DFT results

compound; system; method; result
gaseous W(NtBu)2(OH)2; -; PBE0-D3(BJ); "central-atom-to-ligand W-N distance 1.744 Å; central-atom-to-ligand W-O distance 1.907 Å; intrinsic atomic orbital partial charge on the central tungsten 1.65 e; q_Bader(W), central atom 2.69 e"
the gas-phase protolysis WOCl4 + (CH3)3CNH2 → WO((CH3)3CNH)Cl3 + HCl; -; ωB97X-D3(BJ); "length of the new tungsten–nitrogen bond in the first reaction product 1.89 Å; MBO of the newly formed W–N bond in product 1 1.36; q_W (Hirshfeld, product 1) 0.68 e; H-Cl bond length in the second product (bond formed by the reaction) 1.28 Å; H-Cl Mayer BO (bond formed, product 2) 0.99"
gaseous W(NH3); name: amminetungsten; ωB97X-D3(BJ); distance between the tungsten and nitrogen atoms 2.197 Å
gas-phase reaction WCl6 + N2H4 → W(NH2NH)Cl5 + HCl; -; ωB97X-D3(BJ); "length of the new tungsten–nitrogen bond in the first reaction product 2.00 Å; MBO of the newly formed W–N bond in product 1 1.57; q_W (Hirshfeld, product 1) 0.54 e; H-Cl bond length in the second product (bond formed by the reaction) 1.28 Å; H-Cl Mayer BO (bond formed, product 2) 0.99"
an intermediate of the gas-phase reaction WCl5 + Si(NH2)4 → W(NHSi(NH2)3)Cl4 + HCl; "doublet, whose only reacting bonds are the old H-N and the new W-N; second reactant: a molecular model of an amino group; surface modeled: silicon nitride"; ωB97X-V; "length of the additional W-N bond between the two reactants 2.21 Å; W-N MBO (additional reactant–reactant bond) 0.64; length of the additional Cl-Si bond between the two reactants 3.20 Å; Cl-Si MBO (additional reactant–reactant bond) 0.16; length of the additional Cl-H bond between the two reactants 2.28 Å; Cl-H MBO (additional reactant–reactant bond) 0.15"
gaseous W(NMe2); name: (dimethylamido)tungsten; ωB97X-D3(BJ); distance between the tungsten and nitrogen atoms 1.876 Å
WF6 + (CH3)2NNH2 → W(CH3N(CH3)NH)F5 + HF (protonolysis, gas phase); -; ωB97X-D3(BJ); "length of the new tungsten–nitrogen bond in the first reaction product 1.96 Å; MBO of the newly formed W–N bond in product 1 1.63; q_W (Hirshfeld, product 1) 0.83 e; H-F bond length in the second product (bond formed by the reaction) 0.93 Å; H-F Mayer BO (bond formed, product 2) 0.97"
gaseous W(NtBu)2⁻; doublet, anion of: bis(tert-butylimido)tungsten; ωB97X-D3(BJ); "distance from the tungsten centre to a ligand nitrogen atom 1.774 Å; N-W-N bond angle 124 degrees"
gas-phase reaction WCl5 + cyclo[NHSiH2NHSiH2] → W(cyclo[NSiH2NHSiH2])Cl4 + HCl; "second reactant: a molecular model of a silazane ring of two Si; surface modeled: silicon nitride"; ωB97X-D3(BJ); "length of the new tungsten–nitrogen bond in the first reaction product 1.84 Å; MBO of the newly formed W–N bond in product 1 1.33; q_W (Hirshfeld, product 1) 0.57 e; H-Cl bond length in the second product (bond formed by the reaction) 1.28 Å; H-Cl Mayer BO (bond formed, product 2) 0.99"